Calculated properties

A Zn atom (bonded to 4 O; 3.50 Å from the defect) at an O vacancy holding one H (charge +1; as H on metal; the missing O was bonded to 2 In and 2 Zn; nearest metals Zn at 1.7 Å, In at 2.2 Å, In at 2.5 Å, Zn at 2.7 Å and Ga at 3.2 Å) in amorphous In-Ga-Zn-O (In:Ga:Zn = 1:1:2) was studied in LAK on r2SCAN geometries (remark: such values missed their lab check; a learned potential made the glass), where its quadrupole coupling C_Q of ⁶⁷Zn equals -25.7 MHz.
Within binary-encounter-Bethe (BEB) theory on G0W0 levels//ωB97X-D3(BJ), gaseous TeO(OH)2 (name: dihydroxooxotellurium) (remark: not checked against measurements) is found to have a total electron-impact ionization cross section at 100 eV of 9.77 Å², a total electron-impact ionization cross section at 200 eV of 8.13 Å², a total electron-impact ionization cross section at 500 eV of 4.96 Å² and a total electron-impact ionization cross section at 1000 eV of 3.05 Å².
Li on Al's site next to S on N's site in wurtzite AlN in P63mc (charge +2, spin 3/2, about C3v symmetry, nucleus: S with 3 Al at 2.27 Å and 1 Li at 2.30 Å, part of the defect, 2.98 Å from the atom with the most spin) was studied in DD-PBE0 on HSE06 geometries (remark: the ground state is unsure; the isotropic part lacks core polarization), where its isotropic ³³S hyperfine coupling a equals 25.3 MHz and its axial ³³S hyperfine coupling b (A∥ = a + 2b) equals 2.95 MHz.
the surface reaction CH3CH(CH2)CH3* → CH3C(CH2)CH3* + H* on aluminum-terminated D023-ZrAl3(110) was studied in harmonic transition-state theory on RPBE//rev-vdW-DF2, where its log10 of the forward rate constant in s⁻¹ (200 °C) equals 1.6, its log10 of the forward rate constant in s⁻¹ (300 °C) equals 3.5, its log10 of the forward rate constant in s⁻¹ (400 °C) equals 4.9 and its log10 of the backward rate constant in s⁻¹ (300 °C, per site at unit coverages) equals 6.2.
an adatom of Sc on free-standing monolayer 2H-MoSe2 was studied in HSE06 hybrid DFT (remark: the same atoms are lower as another defect; such sites, shapes and spins missed their lab check), where its height of the Sc atom above the sheet's outer atomic plane (charge +1) equals 1.76 Å, its Bader charge of the Sc atom (charge +1) equals 1.25 e, its distance from the Sc atom to its nearest neighbour, Se (charge 0) equals 2.66 Å, its height of the Sc atom above the sheet's outer atomic plane (charge 0) equals 1.84 Å, its Bader charge of the Sc atom (charge 0) equals 1.03 e and its distance from the Sc atom to its nearest neighbour, Se (charge -1) equals 2.39 Å.
the saddle-point configuration for an inward S hop at the Ru(0001) surface (S coverage 1.7 nm⁻², path between the lowest-energy surface site and the lowest-energy site at 2.15–4.3 Å depth) was studied in rev-vdW-DF2 (remark: the saddle leads to a state with a displaced host atom), where its vibrational frequency of S in the fixed host (lower of two modes across the path) equals 440 cm⁻¹ and its vibrational frequency of S in the fixed host (higher of two modes across the path) equals 457 cm⁻¹.
Within HSE06 on r2SCAN geometries, MgZnO2:W (space group Pmc2₁) with W substituting 6.25% of Zn, [W_Zn] = 1.3×10²¹ cm⁻³ (ordered alloy, periodic array of neutral dopants, at the undoped r2SCAN lattice, site symmetry 1, no spin-orbit coupling) (remark: not checked against measurements; another form is close in energy, and other methods may prefer it) is found to have a band velocity relative to the undoped band's (corrected for the array's band folding, conduction band, at the level that one electron per dopant would reach) of 0.76, a spectral weight kept by the unfolded band (conduction band, at the level that one electron per dopant would reach) of 66 %, a share of the band on W (conduction band, at the level that one electron per dopant would reach) of 21 % and a share of the band on the replaced atom before doping (conduction band, at the level that one electron per dopant would reach) of 1.9 %.
Within HISS, an As vacancy near the interface of Al2O3 on cation-terminated In0.5Ga0.5As(001) (4.9 Å into the In0.5Ga0.5As from interface 1, the upper cation-terminated (001) face of In0.5Ga0.5As against Al2O3) (remark: one site in one model; shallow levels aren't counted; includes a wider rearrangement of the stack) is found to have a stable charge across the gap of In0.5Ga0.5As of 1 e.
Within HSE06 on r2SCAN geometries, a Ga atom (bonded to 4 O; 3.17 Å from the defect) at interstitial H (charge -1; as a hydroxyl; nearest metals Ga at 2.3 Å, In at 2.7 Å, In at 2.8 Å, In at 3.1 Å and Ga at 3.2 Å) in amorphous In-Ga-Zn-O (In:Ga:Zn = 2:3:1) (remark: such values missed their lab check; a learned potential made the glass; it may ionize in a larger cell; metals trap two of the electrons, and in HSE06 such forms are almost never as stable as charge +1) is found to have a quadrupole coupling C_Q of ⁷¹Ga of -24.9 MHz.
Within r2SCAN+rVV10, a W atom (in Cl4W; bonded to 4 Cl, and to 5 Ti of the surface) of the adsorbed product of the step WCl5 → WCl4* + Cl* on pristine Ti(0001) (areal coverage of 0.84 per square nanometer) (remark: the product may have lower forms) is found to have a shortest bond length W-Cl of 2.48 Å, a longest bond length W-Cl of 2.50 Å, a shortest bond length W-Ti (to the surface) of 2.32 Å, a longest bond length W-Ti (to the surface) of 3.24 Å and a height above the adsorbate-free surface's top heavy atom of 1.7 Å.
The reaction O-H* + O-Fe(iPr-amd)* → (O)2Fe* + HiPr-amd (later ligand exchange; following O-H* + Fe(iPr-amd)2 → O-Fe(iPr-amd)* + HiPr-amd; the grafted Fe is bonded to one O of the surface; iPr-amd = N,N'-diisopropylacetamidinato) on amorphous SiO2 with 4.1 OH per nm² (1.45 nm² cell) was studied in r2SCAN+rVV10 (remark: not checked against measurements; may be largely strain; one patch of a glass that a learned potential made), where its reaction energy (to the separated products) equals 1.47 eV, its reaction energy (to the adsorbed products, before desorption) equals -0.88 eV and its desorption energy of the gaseous product equals 2.35 eV.
an excess boron atom in a-Ti60Ni40 (in one cell, at the most stable site, with nearby atoms Ni 2.12, Ni 2.17, Ti 2.32, Ti 2.39, Ti 2.44, Ti 2.45, Ti 2.53, Ti 2.56, Ti 2.59 Å away, without zero-point energy) was studied in PBEsol on rescaled r2SCAN geometries (remark: not checked against measurements; a most stable site has a host atom moved to another place, and a lower one may have been missed; a learned potential made the glass), where its solution energy at the most stable site (per atom, from α-rhombohedral B) equals -1.80 eV.